Compound & Symmetry & Functional & ΔE_Cl (RPBE) [eV] \\
\hline
Ti4GaGe3Sb3Te(0 0 1) & P-4m2, tetragonal & RPBE & 0.44 \\